Simulation summary

rev-vdW-DF2 predicts that adsorbed SiH<sub>3</sub> on the (10-11) surface of ruthenium (supercell area of 0.93 nm²) (remark: at best metastable in rev-vdW-DF2) has a mean formation energy per adsorbate (1.1 per nm², against SiH4(g) and H2(g)) of -2.59 eV, a mean formation energy per adsorbate (2.2 per nm², against SiH4(g) and H2(g)) of -2.55 eV, a mean formation energy per adsorbate (3.2 per nm², against SiH4(g) and H2(g)) of -2.50 eV, a mean formation energy per adsorbate (4.3 per nm², against SiH4(g) and H2(g)) of -2.45 eV, a mean formation energy per adsorbate (5.4 per nm², against SiH4(g) and H2(g)) of -2.26 eV and a mean formation energy per adsorbate (6.5 per nm², against SiH4(g) and H2(g)) of -1.77 eV.

HSE06 on r²SCAN geometries gives an O atom (neighbours Zn at 1.95 Å (which has 3 O), Zn at 2.06 Å (4 O), In at 2.14 Å (6 O), In at 2.14 Å (5 O); 2.73 Å from the defect) at an O vacancy (charge +1; the missing O was bonded to 2 In, 1 Ga and 1 Zn; nearest metals Ga at 1.7 Å, Zn at 2.0 Å, In at 2.5 Å, In at 2.9 Å and Ga at 3.2 Å) in a-InGaZnO<sub>4</sub> at a low density of 5.53 g/cm³ (remark: a learned potential made the glass; this form is never the stable one in HSE06) a net s spin on the atom (in its PAW sphere) of 0.007 electrons and a net p spin on the atom (in its PAW sphere) of 0.043 electrons.

LAK on r²SCAN geometries predicts that an O atom (bonded to 2 In, 1 Ga and 1 Zn; 3.19 Å from the defect) at interstitial H (charge -1; as H on metal; nearest metals In at 1.9 Å, In at 2.0 Å, In at 2.2 Å, Zn at 2.9 Å and In at 3.5 Å) in amorphous In-Ga-Zn oxide (In:Ga:Zn = 5:1:6) (remark: such values missed their lab check; a learned potential made the glass; usually not the lowest form at this charge; includes a lasting rearrangement of the glass) has a quadrupole coupling C_Q of ¹⁷O of -2.38 MHz.

r²SCAN predicts that HfO<sub>2</sub> [#14] (baddeleyite phase, a < b < c, β = 100°, uniaxial compression along [100], all other stress components relaxed) has a transverse strain (perpendicular to the load and to [010], at 12% compressive strain) of 1.9 % and a transverse strain (perpendicular to the load and to [010], at 14% compressive strain) of 2.7 %.

PBE0-D3(BJ)//ωB97X-D3(BJ) gives the gas-phase silylation GaF3 + Si2H6 → Ga(SiH3)F2 + SiH3F (remark: not checked against measurements) an activation enthalpy at 298 K (from separated reactants, singlet path) of 26.1 kJ/mol.

r²SCAN gives the F dopant at the O site of amorphous In-Zn-O with cation ratio In:Zn = 2:1 (averaged over sites, Fermi level at E<sub>C</sub>, chemical potentials from ½F<sub>2</sub> and ½O<sub>2</sub>) (remark: a learned potential made the glass; not checked against measurements; some sites trap no further electrons) a formation energy (charge +1) of -1.78 eV.

transition-state theory on HSE06-D3(BJ)//r²SCAN+rVV10 gives H2 adsorbed on methylated amorphous SiO2 (a model of SiOCH), with 2.8 Si-CH3 and 1.4 OH per nm², carrying the product of O-H* + Ru(PhEt)(Et-chd) → O-Ru(PhEt)(Et-chd·H)* (surface cell area 1.45 nm², p = 10 Pa) (remark: not checked against measurements; one patch of a glass that a learned potential made; the slab may have a lower form) a log10 of the equilibrium fractional coverage by the intact molecule, ignoring reactions (250 °C) of -6.7.

ωB97M-V//r²SCAN+rVV10 gives benzaldehyde adsorbed on amorphous Al2O3 with 7.2 OH per nm² (0.90 intact molecules per nm²) (remark: not checked against measurements; one small patch, and a learned potential made the glass; the surface is metastable, as it has a lower form) an adsorption energy (negative if bound) of -1.23 eV.